Simulation summary

amorphous SiO2 with 4.1 OH per nm², MoO2Cl2 adsorbed on a full inhibitor layer of octylphosphonic acid (bound by OctPO3H2 + OH* → PC8H18O3* + H2O; 4.1 per nm²), less one molecule per cell,, 1.45 nm² cell, gas at 10 Pa | transition-state theory on HSE06-D3(BJ)//r2SCAN+rVV10 (remark: not checked against measurements; one patch of a glass that a learned potential made; the reference layer relaxed to a lower form; the slab has a lower form; with estimated vibrations) | log10 θeq of the intact molecule at 400 °C, neglecting reactions: -9.8
bare Mo(110) surface, reaction [C5H14NSi]* + InCp → C5H5* + [C5H14NSi]In* (InCp = (cyclopentadienyl)indium) at a full inhibitor layer of (dimethylamino)trimethylsilane (bound by SiMe3(NMe2) → SiC5H14N* + ½ H2; 2.0 per nm²), surface cell area 1.54 nm², p = 10 Pa | transition-state theory on r2SCAN+rVV10 (remark: not checked against measurements; from a constrained structure, not a true saddle; with estimated vibrations) | base-10 logarithm of the Arrhenius A factor for reaction from the adsorbed precursor state in s⁻¹ at 250 °C: 11.7 | log10 of the surface reaction rate constant relative to the adsorbed state, k in s⁻¹, T = 250 °C: 5.0
non-crystalline HfO2 with 6.7 surface OH groups per square nanometer, reaction O-H* + ZrCl4 → O-ZrCl3* + HCl at a full inhibitor layer of butanethiol (bound by BuSH + OH* → C4H9S* + H2O; 3.3 per nm²), in-plane cell area 1.19 nm² | r2SCAN+rVV10 (remark: not checked against measurements; from a constrained structure, not a true saddle; one patch of a glass that a learned potential made) | ΔE‡ relative to the separated reactants: -0.76 eV | activation energy Ea referenced to the adsorbed state: 0.80 eV | change in transition-state energy on inhibition, inhibited minus uninhibited, most favourable site on each surface: 0.91 eV
bare W(110), tris(cyclopentadienyl)lanthanum adsorbed on a full inhibitor layer of (dimethylamino)trimethylsilane (bound by SiMe3(NMe2) → SiC5H14N* + ½ H2; 2.0 per nm²), less one molecule per cell,, 1.48 nm² cell | r2SCAN+rVV10 | closest approach of the molecule's C to any surface W atom: 2.13 Å | z(La, precursor) − z(top heavy atom, undisturbed layer): -0.3 Å | Q_Bader(adsorbate): -1.16 e
TiN(111) ending in a complete oxygen layer at the would-be nitrogen sites, with every third O atom bonded to H, reaction O-H* + Ru(C6H6)(chd) → O-Ru(chd)(C6H6·H)* (Ru(C6H6)(chd) = (benzene)(1,3-cyclohexadiene)ruthenium), surface cell area 0.93 nm², p = 10 Pa | transition-state theory on optB88-vdW//r2SCAN+rVV10 (remark: r2SCAN+rVV10 missed its lab check on sticking probabilities; with estimated vibrations) | log10 of the surface reaction rate constant relative to the adsorbed state, k in s⁻¹, T = 250 °C: -4.3
bare C54-TiSi2(001), reaction Hf(MeCp)2Me(OMe) → C14H19HfO* + H* (by C-H scission; Hf(MeCp)2Me(OMe) = methoxo(methyl)bis(methylcyclopentadienyl)hafnium), 1.57 nm² cell | optB88-vdW//r2SCAN+rVV10 (remark: r2SCAN+rVV10 missed its lab check on barriers; the saddle may be that of another motion; the slab has a lower form) | ΔE‡ relative to the separated reactants: -1.57 eV | largest barrier from a minimum on the path itself: 0.73 eV
bare Ru(0001) surface, tricarbonyl(trimethylenemethane)ruthenium adsorbed on a full inhibitor layer of imidazole (bound by imidazole → C3H3N2* + ½ H2; 4.4 per nm²), surface cell area 1.57 nm², p = 10 Pa | transition-state theory on optB88-vdW//r2SCAN+rVV10 (remark: not checked against measurements; with estimated vibrations) | log10 θeq of the intact molecule at 250 °C, neglecting reactions: -7.0
bare Cu(111) surface, reaction Mo(C6H6)2 → Mo(C6H6)* + C6H6*, surface cell area 0.88 nm², p = 10 Pa | transition-state theory on optB88-vdW//r2SCAN+rVV10 (remark: r2SCAN+rVV10 missed its lab check on sticking probabilities; a lower path may exist; crowded by its periodic images; with estimated vibrations) | log10 of the surface reaction rate constant relative to the adsorbed state, k in s⁻¹, T = 250 °C: -3.8
β-Si3N4(0001) with 6.0 OH and 6.0 NH per nm², carrying the product of O-H* + Mo(NtBu)2(NMe2)2 → O-Mo(NtBu)2(NMe2)* + HNMe2, reaction Mo(NtBu)2(NMe2)* + H2 → MoH(NtBu)(NHtBu)(NMe2)*, surface cell area 1.50 nm², p = 10 Pa | transition-state theory on ωB97M-V//r2SCAN+rVV10 (remark: not checked against measurements; a lower path may exist; the precursor's own reaction is doubtful; the product can fall back, so it assumes a further step that takes 1 s; the slab has a lower form; with estimated vibrations) | log10(r_net / s⁻¹) per site at 150 °C, competing reactions neglected: -17.3 | log10(r_net / s⁻¹) per site at 250 °C, competing reactions neglected: -13.5 | log10(r_net / s⁻¹) per site at 350 °C, competing reactions neglected: -11.9 | log10(r_net / s⁻¹) per site at 450 °C, competing reactions neglected: -11.8
wurtzite-structure (B4) CoO(0001) with 5.7 bridging OH per nm², standing in for the native oxide of cobalt, reaction O-H* + MoO2Cl2 → O-MoO2Cl* + HCl at a full inhibitor layer of butylphosphonic acid (bound by BuPO3H2 → PC4H10O3* + H*; 2.8 per nm²), less one molecule per cell,, surface cell area 1.40 nm², p = 10 Pa | transition-state theory on HSE06-D3(BJ)//r2SCAN+rVV10 (remark: not checked against measurements; with estimated vibrations) | Arrhenius activation energy at 400 °C, relative to the adsorbed state: 0.69 eV | log10 of the surface reaction rate constant relative to the adsorbed state, k in s⁻¹, T = 400 °C: 7.2 | log10 of the backward rate constant (s⁻¹) at 400 °C: 11.2 | log10 of the reaction probability per surface collision at 400 °C: 0.0
non-crystalline Al2O3 with 7.2 surface OH groups per square nanometer, reaction [C6H6N]* + InMe3 → Me* + [C6H6N]InMe2 (InMe3 = trimethylindium) at a full inhibitor layer of aniline (bound by aniline + OH* → C6H6N* + H2O; 4.5 per nm²), in-plane cell area 1.11 nm² | rev-vdW-DF2//r2SCAN+rVV10 (remark: not checked against measurements; one patch of a glass that a learned potential made; the slab has a lower form) | ΔE‡ relative to the separated reactants: 1.78 eV | activation energy Ea referenced to the adsorbed state: 2.18 eV | final-state energy with products adsorbed, relative to reactants at infinite separation: 1.61 eV | reaction energy including product desorption, relative to the separated reactants: 2.04 eV
hydroxylated hexagonal La2O3(0001) (10.0 OH/nm²), reaction MoCl5 → MoCl4* + Cl* at a full inhibitor layer of aniline (bound by aniline + OH* → C6H6N* + H2O; 3.3 per nm²), less one molecule per cell,, surface cell area 1.20 nm², p = 10 Pa | transition-state theory on r2SCAN+rVV10 (remark: not checked against measurements; a product has no bond to the surface, and might desorb; a surface atom is drawn up, over an unknown barrier; from a constrained structure, not a true saddle; other bonds change too; the adsorbed precursor is ionized, so this holds only at about one per cell; the slab has a lower form; the surface has many forms, and lower ones may exist; with estimated vibrations) | log10(r_net / s⁻¹) per site at 250 °C, competing reactions neglected: 4.1 | log10(r_net / s⁻¹) per site at 400 °C, competing reactions neglected: 4.1 | log10(r_net / s⁻¹) per site at 550 °C, competing reactions neglected: 4.0
amorphous WO3 with 4.1 OH per nm² (a model of tungsten's native oxide), HfCl4 adsorbed on a full inhibitor layer of trimethoxy(propyl)silane (bound by Si(nPr)(OMe)3 + H* → SiC5H13O2* + CH4O; 2.0 per nm²), 1.46 nm² cell | ωB97M-V//r2SCAN+rVV10 (remark: not checked against measurements; one patch of a glass that a learned potential made) | energy of molecular adsorption, with negative values meaning bound: -1.10 eV